[RPBE//r2SCAN+rVV10] (100)-oriented Si0.5Ge0.5 with a 2×1 surface whose dimer atoms each carry one H, etch step (*Ge)2(*SiH)GeH + OH(g) → (*Ge)2(*SiH)Ge• + H2O(g) (OH• taking H), supercell cross-section 1.22 nm² (remark: not checked against measurements; one random arrangement of the alloy): ΔE (separated reactants → separated products) = -2.22 eV, energy of the adsorbed products relative to the separated reactants = -2.13 eV, energy required to desorb the volatile reaction product = -0.09 eV
[RPBE//rev-vdW-DF2] H abstraction from adsorbed 1,3-CHD by the Mo(321) surface to form cyclo[CH2CHCHCHCHCH]* and H*, chd: 1,3-cyclohexadiene (remark: not checked against measurements): ΔE of reaction with adsorbates at infinite separation = -0.33 eV
[r2SCAN+rVV10] a-WO3 surface (4.1 OH nm⁻²) representing the native oxide of tungsten, reaction [C4H10O3P]* + Ru(tmm)(CO)3 → [C4H10O3P]Ru(tmm)(CO)2* + CO (Ru(tmm)(CO)3 = tricarbonyl(trimethylenemethane)ruthenium) at a full inhibitor layer of butylphosphonic acid (bound by BuPO3H2 + OH* → PC4H10O3* + H2O; 1.4 per nm²), simulation cell cross-section 1.46 nm² (remark: not checked against measurements; may be too low, as electrons probably enter the slab's coarsely sampled conduction band; one patch of a glass that a learned potential made): reaction energy from the separated reactants to the adsorbed products = 1.01 eV
[RPBE//rev-vdW-DF2] the reaction WBr5* + SiI3* → WBr4* + SiBrI3* on Si-terminated tetragonal WSi2(112) (remark: this method puts whole depositions too far uphill; the surface itself rearranges; an adsorbate has partly split): ΔE of reaction with adsorbates at infinite separation = -0.07 eV